First-principles data

We ran RPBE//rev-vdW-DF2 on the reaction Ta(NH2)Cp(CO)* → Ta(NH2)(Cp)* + CO* on N-terminated ε-TaN(10-11) and found that its activation barrier from the adsorbed reactant is 1.59 eV. When acetylacetone (enol) adsorbed on clean W(110) (1.13 nm² surface unit cell) is calculated with RPBE//r²SCAN+rVV10 (remark: not checked against measurements), the molecular adsorption energy (negative if bound) is -0.65 eV. We ran LAK on r²SCAN geometries on an O atom (of a hydroxyl; neighbours In at 2.08 Å (which has 6 O), In at 2.16 Å (5 O); H at 0.981 Å; 0.98 Å from the defect) at interstitial H (charge -1; as a hydroxyl; nearest metals Ga at 2.4 Å, Ga at 2.4 Å, In at 2.6 Å, In at 2.7 Å and In at 2.9 Å) in amorphous InGaZnO4 (cooled at 3 K/ps) (remark: such values missed their lab check; a learned potential made the glass; metals trap two of the electrons, and in HSE06 such forms are almost never as stable as charge +1; the sign means little, as η is near 1) and found that its quadrupole coupling C_Q of ¹⁷O is 6.51 MHz and its field-gradient asymmetry η is 0.99. When interstitial C in HfO2 (Pca21) is calculated with r²SCAN with HSE06 band edges (remark: a lower state may be missing; the host's gap may be too narrow), the transition level above valence band (0/-1) is 3.55 eV, the transition level below conduction band (0/-1) is 2.53 eV, the transition level above valence band (-1/-2) is 3.81 eV and the transition level below conduction band (-1/-2) is 2.27 eV.